DFT results

Calculations on Sc6InN7 (space group R-3m) (+2.25% uniaxial strain along [11-20]) with PBE (remark: doubtful: the gap is so narrow that the bands may be inverted) yield an average electron effective mass of 0.36 m₀.
With PBEsol, we obtain for ScTaO4 (space group P-4m2) (remark: doubtful) an average electron effective mass of 0.64 m₀.